Computed values

rev-vdW-DF2//r²SCAN+rVV10 gives the reaction [C4H10O3P]H* + Hf(NEtMe)4 → [C4H10O3P]Hf(NEtMe)3* + HNEtMe (Hf(NEtMe)4 = tetrakis(ethylmethylamido)hafnium) at a full inhibitor layer of butylphosphonic acid (bound by BuPO3H2 → PC4H10O3* + ½ H2; 5.4 per nm²), less one molecule per cell, on clean W(110) surface (slab cell with a surface area of 1.48 nm²) (remark: not checked against measurements; a chelated product may be lower; a product has no bond to the surface, and might desorb; the reference layer relaxed to a lower form; the separated products may be too high) a ΔE, separated reactants → separated products of 0.11 eV. scalar-relativistic r²SCAN gives an isolated system of one neutral carbon atom and one neutral gallium atom (lowest-energy state found, μ > 0 for Ga(δ+) polarity) a dipole moment function μ(R) at R = 0.9 Å of 1.55 D, a dipole moment function μ(R) at R = 1 Å of 0.90 D, a dipole moment function μ(R) at R = 1.1 Å of 1.36 D, a dipole moment function μ(R) at R = 1.2 Å of 1.73 D, a dipole moment function μ(R) at R = 1.3 Å of 1.99 D and a dipole moment function μ(R) at R = 1.4 Å of 2.16 D. r²SCAN+rVV10 gives one He atom in amorphous BN with sp² bonding (lowest-energy site in one cell, centered 3 Å from the nearest atom of the pristine glass, shortest contact He–B 3.00 Å) (remark: not checked against measurements; the glass is a bond-switching model) a solution energy (relative to the free gas, negative if bound) of -0.06 eV and a change in zero-point energy on dissolution of 0.01 eV. DD-RSH-CAM predicts that manganese substituting for carbon in 3C-SiC (F-43m) (remark: this method missed its lab check on levels) has a no-phonon line energy for hole trapping by the defect in charge state +1 of 1.90 eV, a Franck–Condon shift for hole capture at charge +1 of 0.44 eV, an average vibrational quantum for hole capture by a center of charge +1 of 57 meV, a S (Huang–Rhys, lower bound) for h⁺ capture at q = +1 of 7.8, a classical activation energy for non-radiative capture of a hole by the defect with charge +1 of 1.21 eV and a peak photon energy emitted if hole capture by the +1 charge state is radiative of 1.46 eV. r²SCAN + Landauer transport gives Ta at the Σ13(431)[-111] symmetric tilt GB in bcc Mo (dopant on Mo site, 3.95 dopant atoms/nm²) (remark: this method missed its lab check on pure metals' clean boundaries; may not be converged) an excess specific resistance relative to the clean boundary of -0.003 fΩ m², an area-normalized resistance of 0.808 fΩ m², an average probability of electron reflection of 48.8 % and a Landauer conductance per unit area of 0.6046 ×10¹⁵ S/m². r²SCAN + a Boltzmann size-effect model gives L12 Al₃Li ((110) single crystal, transport along [001], fully diffuse surface scattering (p = 0)) (remark: not checked against measurements; its bulk resistivity comes from a calculation that missed its lab check) a line resistivity at 295 K (5 nm CD, aspect ratio 1) of 21.9 uOhm cm, a line resistivity at 295 K (10 nm CD, aspect ratio 1) of 13.1 uOhm cm and a line resistivity at 295 K (20 nm CD, aspect ratio 1) of 8.73 uOhm cm. transition-state theory on r²SCAN+rVV10 predicts that the reaction SiH3Cl(g) → SiH3* + Cl* (dissociative adsorption) at the two atoms of one dimer (bare Ge and bare Ge) on otherwise H-covered Si(001)-2×1 (2.36 nm² cell) (remark: this method missed its lab check on barriers) has a log10 of the rate coefficient in s⁻¹ for crossing the barrier out of the adsorbed state at 800 °C of 10.1 and a log10 of the rate coefficient in s⁻¹ for crossing the barrier out of the adsorbed state at 1000 °C of 10.4. GGA-PBEsol predicts that wurtzite ZnO with Be on 25% of the cation sites ((0001) film at 0% biaxial strain, one quasi-random Zn36Be12O48 cell) (remark: not checked against measurements) has a clamped static relative permittivity perpendicular to the c axis of 9.25 and a static dielectric constant parallel to c at constant strain, ε∥^S of 10.41.